Simulation summary

neutral Cd atom interacting with a neutral La atom in vacuum, lowest electronic state found, relative to the separate atoms by scalar-relativistic CCSD(T) (remark: not checked against measurements) -> interaction energy (0.45 Å apart) 4894.8 eV, interaction energy (0.5 Å apart) 3602.6 eV, interaction energy (0.6 Å apart) 2000.1 eV, interaction energy (0.7 Å apart) 1175.5 eV, interaction energy (0.8 Å apart) 736.7 eV, interaction energy (0.9 Å apart) 462.3 eV
SrNi3Ge2 (P63/mmc), averaged over orientations, single crystal with fully diffuse surfaces by PBEsol + a Boltzmann size-effect model (remark: not checked against measurements; its bulk resistivity comes from a calculation that missed its lab check) -> square-wire resistivity at 295 K (5 nm wide) 157 μΩ cm, square-wire resistivity at 295 K (10 nm wide) 108 μΩ cm, square-wire resistivity at 295 K (20 nm wide) 82.7 μΩ cm, square-wire resistivity at 295 K (50 nm wide) 68.0 μΩ cm
H at an interstitial site in amorphous In-Ga-Zn oxide (In:Ga:Zn = 5:1:6 at. ratio), mean over samples by HSE06 (remark: a learned potential made the glass; the activation energy is too high, to judge by measurements) -> long-range migration barrier from the deepest site (charge +1) 1.16 eV
β-Ga$_{2}$O$_{3}$ (#12), Al$_{\mathrm{Ga}}$–V$_{\mathrm{Ga}}$ complex, charge -1, spin 1, on the Ga site with 4 O at a mean 1.84 Å and the Ga site with 4 O at a mean 1.84 Å, about C2h symmetry, nucleus: Ga with 6 O at 1.92 to 2.11 Å, 3.46 Å from the atom with the most spin, mean of 2 alike by HSE06 (remark: the isotropic part lacks core polarization) -> isotropic ⁶⁹Ga hyperfine coupling a -1.08 MHz, axial ⁶⁹Ga hyperfine coupling b (A∥ = a + 2b) 0.21 MHz
one Mo atom on free-standing graphene with a six-atom hole (one ring) whose 6 rim atoms each carry one H by HSE06+rVV10 on r²SCAN+rVV10 geometries (remark: not checked against measurements; assumes that the spin changes freely) -> barrier to pass through the sheet from where it lands 3.37 eV
wurtzite-structure AlN containing 8.33 at.% zinc and 8.33 at.% silicon relative to total cations, (0001) film at +2% biaxial strain, one quasi-random Al40Zn4Si4N48 cell by HSE06 on r²SCAN+rVV10 geometries (remark: this method missed its lab check) -> calculated band gap (counting any defect levels) 4.4 eV
dissociation of adsorbed CH$_{3}$CHC into CH$_{2}$CHC* and H* on Si-terminated C54 TiSi$_{2}$(111) by RPBE//rev-vdW-DF2 -> activation barrier from the adsorbed reactant 1.39 eV
homogeneous gas reaction in which Ni(CH$_{2}$CHCH$_{2}$)$_{2}$ and Al(CH$_{3}$)$_{3}$ swap ligands to yield Ni(CH$_{2}$CHCH$_{2}$)(CH$_{3}$) and Al(CH$_{2}$CHCH$_{2}$)(CH$_{3}$)$_{2}$ by PW6B95-D3(BJ) on a saddle from the learned potential OrbMol-v2 (remark: not checked against measurements; DFT didn't confirm this saddle) -> transition-state electronic energy relative to the separated reactants (singlet path, step 1 of 2) -31.4 kJ/mol
bare W(110) against SiOCH (modelled by methylated amorphous SiO$_{2}$ with 2.8 Si-CH$_{3}$ and 1.4 OH per nm²), initial uptake of tetrakis(dimethylamido)hafnium after the inhibitor trimethoxy(propyl)silane (100 Pa; a full layer wherever it stays), precursor at 10 Pa by transition-state theory on r²SCAN+rVV10 (no better than guessing on published processes) (remark: this method missed its lab check on sticking probabilities; first steps on ideal surfaces, not a film's selectivity; one patch of a glass that a learned potential made; the slab may have a lower form; this approach missed its lab check on selectivity) -> log10 of the uptake rate on W(110) over that on SiOCH (150 °C) -15.6
bond cleavage in Mo(NH$_{3}$)Br$_{4}$* yielding Mo(NH$_{3}$)Br$_{3}$* and Br* on the Mo/N-terminated (001) facet of β-phase Mo$_{2}$N by harmonic transition-state theory on optB88-vdW//rev-vdW-DF2 (remark: the same calculation in rev-vdW-DF2 missed its lab check on barriers; further bonds break past the saddle) -> log10 of the forward rate constant in s⁻¹ (200 °C) 11.3, log10 of the forward rate constant in s⁻¹ (300 °C) 11.5, log10 of the forward rate constant in s⁻¹ (400 °C) 11.7, log10 of the backward rate constant in s⁻¹ (300 °C, per site at unit coverages) 9.4
V_O + H near the interface of a-SiO$_{2}$ on a-InGaZnO$_{4}$ (model 2), 0.5 Å into the amorphous InGaZnO4 from interface 1 by r2SCAN (remark: one site in one model; the passivant doesn't stay bonded at the defect; this method missed its lab check) -> O-H bond length (charge state +3) 0.971 Å, harmonic O-H stretch wavenumber (charge state +3) 3686 cm-1, anharmonic O-H stretch wavenumber (charge state +3) 3510 cm-1, harmonic O-D stretch wavenumber (charge state +3) 2684 cm-1, anharmonic O-D stretch wavenumber (charge state +3) 2590 cm-1
uncovered (0001) face of cobalt, surface Co atom (bonded to 9 Co, and to Cl of the adsorbate; level with the adsorbate-free surface's top heavy atom; one of 6 alike) beside reacted MoOCl4 (split into Cl2MoO (on Co) and 2 × Cl (on Co)), coverage 1.19 per nm² by r²SCAN ΔSCF on r²SCAN+rVV10 geometries (remark: its lab check passed, but had no case like this; its calibration, in a metal, may not carry over; other products may be lower; about the mean of a spin-split line) -> core-level Co 2p3/2 binding energy (from the Fermi level, calibrated to one measured line) 778.28 eV
orthorhombic NiSi (#62), free-standing 1.07 nm diameter [001] nanowire, 42 atoms per repeat, as Ni21Si21, 300 K, current along the wire by RPBE on rescaled r²SCAN geometries (remark: not checked against measurements; partly reconstructed from the ideal cut) -> ballistic conductance 3.74 G₀, ballistic conductance per cross-sectional area 0.313 ×10¹⁵ S/m², ratio to the bulk's ballistic conductance per area 0.639, ratio to the bulk's conductivity (at the same constant relaxation time) 0.192
gas-phase EI fragmentation pathway NbO(OH) + e⁻ → [NbO]⁺ + OH + 2e⁻ by CCSD(T)//ωB97X-D3(BJ) (remark: not checked against measurements; some of this molecule's thresholds have a large triples correction) -> thermochemical threshold energy at 0 K 11.85 eV
Al/Ta co-substituted anatase TiO$_{2}$ with 4 Al and 4 Ta on the Ti sublattice per 8 f.u., lowest arrangement found, stress-free, space group P2/c, the ideal anatase cell's axes a ≤ b by PBEsol (remark: not checked against measurements) -> lattice constant a 3.771 Å, lattice constant b 3.771 Å, lattice constant c 9.640 Å, volume per formula unit 34.28 Å³, largest deviation of a cell angle from 90° 0.1 degrees
c-Si, C$_{\mathrm{Si}}$–C$_{\mathrm{i}}$ complex, charge -1, spin 1/2, about C2v symmetry, nucleus: Si with 4 Si at 2.35 to 2.36 Å, 9.24 Å from the atom with the most spin, mean of 4 alike by DD-PBE0 on HSE06 geometries (remark: rough, as it's sensitive to the k-mesh; the isotropic part lacks core polarization) -> isotropic ²⁹Si hyperfine coupling a -5.42 MHz, axial ²⁹Si hyperfine coupling b (A∥ = a + 2b) -0.15 MHz
W5Si3 (I4/mcm), 0.2 at.% excess Si by RPBE + transition-state theory with r²SCAN vibrations (remark: the same calculation in r2SCAN missed its lab check on diffusion in compounds; leaves out a mechanism that could be faster; a lower path may exist) -> Arrhenius activation energy at 300 °C of the net-transport (not tracer) diffusivity of Si (along c) 2.22 eV, log10 of the net-transport (not tracer) diffusivity of Si in cm²/s at 100 °C (along c) -30.9, log10 of the net-transport (not tracer) diffusivity of Si in cm²/s at 300 °C (along c) -20.4, log10 of the net-transport (not tracer) diffusivity of Si in cm²/s at 400 °C (along c) -17.5
bare amorphous InGaZnO$_{4}$ substrate, surface Zn atom (bonded to 3 O, and to Xe of the adsorbate; 1.9 Å below the adsorbate-free surface's top heavy atom) beside reacted XeF2 (split into Xe (on Zn) and 2 × F (on Ga)), coverage 0.86 per nm² by r²SCAN ΔSCF on r²SCAN+rVV10 geometries (remark: its lab check passed, but had no case like this; one small patch, and a learned potential made the glass; other products may be lower) -> core-level Zn 2p3/2 binding-energy shift (relative to the substrate's own line) 0.58 eV, initial-state part of the Zn 2p3/2 shift (relative to the substrate's own line) 0.48 eV, final-state (screening) part of the Zn 2p3/2 shift (relative to the substrate's own line) 0.10 eV
tetragonal CuNb$_{4}$Si (#124), r2SCAN structure by HSE06 + Boltzmann transport with a constant mean free path (remark: the same calculation in r2SCAN missed its lab check; the mean Hall coefficient's sign depends on the scattering that is assumed; so anisotropic that a polycrystal's value can lie far from the mean) -> ordinary weak-field Hall coefficient at 295 K (negative if electron-like) (field along a) -2.32 ×10⁻¹⁰ m³/C, ordinary weak-field Hall coefficient at 295 K (negative if electron-like) (field along c) 3.29 ×10⁻¹⁰ m³/C, ordinary weak-field Hall coefficient at 295 K (negative if electron-like) (averaged over directions) -0.454 ×10⁻¹⁰ m³/C
Si$_{0.5}$Ge$_{0.5}$(100) surface with OH on the Si atom and H on the Ge atom of every dimer, on alternating sides of the dimer row, etch step (*Ge)2(*GeH)Si(OH) + HBr(g) → (*Ge)2(*GeH)SiBr + H2O(g) (HBr replacing OH), at the Si that starts bonded to O at 1.66, Ge at 2.39, Ge at 2.39 and Ge at 2.46 Å, whose 1.66 Å bond breaks, 1.22 nm² cell by HSE06-D3(BJ)//r²SCAN+rVV10 (remark: r2SCAN+rVV10 missed its lab check on barriers; one random arrangement of the alloy) -> activation barrier (from the adsorbed state) 0.61 eV, transition-state energy (relative to the separated reactants) 0.14 eV, reverse barrier (from the adsorbed products) 0.96 eV
neutral Nb atom interacting with a neutral La atom in vacuum, lowest electronic state found, the interaction energy over the bare nuclei's repulsion by scalar-relativistic r²SCAN (remark: not checked against measurements) -> screening function (0.35 Å apart) 0.0905, screening function (0.4 Å apart) 0.0711, screening function (0.45 Å apart) 0.0575, screening function (0.5 Å apart) 0.0473, screening function (0.6 Å apart) 0.0323, screening function (0.7 Å apart) 0.0217
tetragonal InRuSc$_{2}$ (#123), averaged over orientations, single crystal with fully diffuse surfaces by r²SCAN+SOC + a Boltzmann size-effect model (remark: not checked against measurements; its bulk resistivity comes from a calculation that missed its lab check) -> square-wire resistivity at 295 K (5 nm wide) 59.1 μΩ cm, square-wire resistivity at 295 K (10 nm wide) 36.9 μΩ cm, square-wire resistivity at 295 K (20 nm wide) 25.7 μΩ cm, square-wire resistivity at 295 K (50 nm wide) 19.3 μΩ cm
Al(NMe2)3 adsorbed on Ru(0001), with a quarter layer of O in hcp hollows (2×2), coverage 0.99 per nm², intact by rev-vdW-DF2 -> shortest bond from adsorbate Al to surface O 1.83 Å
a-SiO$_{2}$ with 4.1 Si-CH$_{3}$ groups/nm², etch step (*O)3Si(CH3) + H2O(g) → (*O)3Si(OH) + CH4(g) (H2O replacing CH3), at the Si that starts bonded to O at 1.61, O at 1.64, O at 1.66 and C at 1.84 Å, whose 1.84 Å bond breaks, 1.45 nm² cell by HSE06-D3(BJ)//r²SCAN+rVV10 with a ωB97M-V cluster correction (remark: not checked against measurements; one patch of a glass that a learned potential made; one site of one small amorphous model) -> adsorption energy before reaction (negative if bound) -0.37 eV